DFT results

compound & case & theory & remark & result \\
\hline
WSSe/WSSe bilayer (AbA BcB, bottom layer Se-W-S, top layer S-W-Se, both read upward) & εxx = εyy = -2%, atomic planes listed from the bottom, A/B/C for anions and a/b/c for cations & r2SCAN+rVV10 & not checked against measurements & interlayer spacing between the facing atomic planes 3.121 Å; electrostatic potential step (vacuum above minus below) -58.1 mV; interlayer shear mode of rigid layers 15.3 cm-1; interlayer breathing mode of rigid layers 26.8 cm-1; splitting of the top two valence bands at K 62 meV; mean electrostatic potential at the upper layer's atoms minus the lower's -57.1 mV \\
bilayer of GaSe-type GaInSe2 (Se-Ga-In-Se from the bottom) on GaSe-type GaInSe2 (Se-In-Ga-Se from the bottom) in AbbA BccB stacking & bottom-up stacking notation, uppercase anions & r2SCAN+rVV10 & not checked against measurements & interlayer spacing between the facing atomic planes 3.229 Å; electrostatic potential step (vacuum above minus below) -16.0 mV; interlayer shear mode of rigid layers 13.2 cm-1; interlayer breathing mode of rigid layers 23.3 cm-1; mean electrostatic potential at the upper layer's atoms minus the lower's -16.6 mV; electron transfer from the lower layer to the upper 0.72 ×10¹² cm⁻² \\
bilayer of GaSe-type Ga2SSe (Se-Ga-Ga-S from the bottom) on GaSe in AbbA BaaB stacking & stacking written from the bottom layer up, anion sites capitalized, lattice mismatch fully accommodated by strain & rev-vdW-DF2 & not checked against measurements; sensitive to the choice of valence shells & interlayer spacing between the facing atomic planes 3.262 Å \\
antiparallel bilayer of GaSe-type AlSe on GaSe in AbbA BaaB stacking & stacking written from the bottom layer up, anion sites capitalized, lattice mismatch fully accommodated by strain & rev-vdW-DF2 & not checked against measurements; sensitive to the choice of valence shells & interlayer spacing between the facing atomic planes 3.270 Å \\
bilayer of H-MoSTe (S-Mo-Te from the bottom) in AbA CaC stacking & bottom-up stacking notation, uppercase anions & r2SCAN+rVV10 & rough, as the gap is nearly or fully closed & interlayer spacing between the facing atomic planes 3.368 Å; interlayer shear mode of rigid layers 14.3 cm-1; interlayer breathing mode of rigid layers 28.7 cm-1 \\
single-layer SnS2 capped with an oppositely oriented MgCl2 monolayer in the AbC AcB arrangement & stacking written from the bottom layer up, anion sites capitalized, lattice mismatch fully accommodated by strain & rev-vdW-DF2 & not checked against measurements & interlayer spacing between the facing atomic planes 3.095 Å; electrostatic potential step (vacuum above minus below) 107.2 mV; interlayer shear mode of rigid layers 18.6 cm-1; interlayer breathing mode of rigid layers 37.8 cm-1 \\
bilayer of BiTeCl (Te-Bi-Cl from the bottom) on BiTeCl (Cl-Bi-Te from the bottom) in AcB CbA stacking & bottom-up stacking notation, uppercase anions & optB86b-vdW & not checked against measurements; sensitive to the choice of valence shells & interlayer spacing between the facing atomic planes 3.263 Å \\
a parallel bilayer of GaS in AbbA BccB stacking & under a vertical pressure of 8 GPa, sites lettered from the bottom, anions in capitals & rev-vdW-DF2 & not checked against measurements & interlayer spacing between the facing atomic planes 2.499 Å; electrostatic potential step (vacuum above minus below) -44.2 mV; interlayer shear mode of rigid layers 37.4 cm-1; interlayer breathing mode of rigid layers 66.8 cm-1; mean electrostatic potential at the upper layer's atoms minus the lower's -42.9 mV \\